Simulation summary

Crystal  Space group  Case  Functional  Remark  Result
triclinic vanadium selenide V₂Se₃  P1̄  (0 0 1) face, t_film = 7.8 Å  HSEsol  not the ground state; doubtful: this k-mesh is coarse for a metal  ionization potential 5.7 eV
Hf3ZrIn4N8  I4mm  -  r2SCAN  -  calculated band gap 0.0 eV